First-principles data

Within r²SCAN, YScZn (P63/mmc) is found to have a formation energy of -0.24 eV per atom.
Within r²SCAN, tetragonal Ir5CuGa4 (P4/mmm, no. 123) is found to have a colour CIELAB (L*) of 75, a colour CIELAB (a*) of 2, a colour CIELAB (b*) of 2 and a colour CIELAB (C*) of 3.
Within r2SCAN+U, monoclinic RaMn(PO4)2 (C2/m, no. 12) is found to have a sizes of spin moments (with spin-orbit coupling, Mn) of 2.55 μB.
Within r²SCAN, monoclinic Mn2Zn3Ga (C2/m, no. 12) is found to have a net magnetic moment of 0.00 μB per atom.
Within r2SCAN+U, BiCu2RuO6 (C2/c) is found to have a magnetisation of 0.091 T.
C36H34N4O4 (P-1) was studied in r2SCAN + spin-orbit coupling, where its valence spin splitting equals 0.00 meV, its valence spin splitting coefficient α equals 0.00 eV Å, its conduction spin splitting equals 0.00 meV and its conduction spin splitting coefficient α equals 0.00 eV Å.
Within HSE06, monoclinic Ca6Bi3As (P2_1/c, no. 14) is found to have a theoretical band gap of 1.02 eV.
Within r²SCAN, CaPd5Ga7 (Imm2) is found to have a mean Bader basin volume (Ca) of 13.4 Å³, a mean Bader basin volume (Pd) of 18.5 Å³ and a mean Bader basin volume (Ga) of 15.4 Å³.
Within r²SCAN, hexagonal TiPdGe (P6_3mc, no. 186) is found to have an electrons per atom (filled shells, Ti 3d) of 2.8, a band centre from the Fermi level (filled shells, Ti 3d) of -1.92 eV, an electrons per atom (filled shells, Pd 4d) of 9.2, a band centre from the Fermi level (filled shells, Pd 4d) of -4.15 eV, an electrons per atom (filled shells, Ge 4s) of 1.4 and a band centre from the Fermi level (filled shells, Ge 4s) of -9.41 eV.
orthorhombic ErNiGe2 (Cmcm, no. 63) was studied in r²SCAN, where its elastic constant (C11) equals 153 GPa, its elastic constant (C12) equals 85.1 GPa, its elastic constant (C13) equals 74.0 GPa, its elastic constant (C22) equals 174 GPa, its elastic constant (C23) equals 118 GPa and its elastic constant (C33) equals 152 GPa.
Within r²SCAN, cubic Cu3Zn3Te2O12 (I2_13, no. 199) is found to have a formation energy of -1.15 eV per atom.
C13H11CuN3O6 (P-1) was studied in r2SCAN+rVV10, where its volume equals 9.3 Å³ per atom.
Within r²SCAN, cubic LiScIn2Cl6 (Fm-3m, no. 225) is found to have a r2SCAN gap without the coupling of 3.42 eV.
Within r²SCAN, rhombohedral Ba2BiAlO6 (R-3m, no. 166) is found to have a mean Bader basin volume (Ba) of 22.5 Å³, a mean Bader basin volume (Bi) of 11.9 Å³, a mean Bader basin volume (Al) of 3.3 Å³ and a mean Bader basin volume (O) of 13.7 Å³.
Within r²SCAN, Nd3Si2S8Br (C2/c) is found to have an elastic constant (C46) of -0.4 GPa.
RuPdAl2 (P4/mmm) was studied in r²SCAN, where its quadrupole coupling size (Pd) equals 105 MHz, its highest NQR line (Pd) equals 31.4 MHz, its field gradient Vzz (Al) equals 0.65 ×10²¹ V/m², its field gradient's asymmetry (Al) equals 0.00, its quadrupole coupling size (Al) equals 2.31 MHz and its highest NQR line (Al) equals 0.693 MHz.